Calculated properties

Crystal & Space group & Functional & Magnetization M [μ_B/atom] \\
\hline
ScRh3Au2 & P-3m1 & DFT-r2SCAN & 0.0 \\
Co$_{3}$Y$_{5}$ & Cmcm, No. 63 & DFT-r2SCAN & 0.0 \\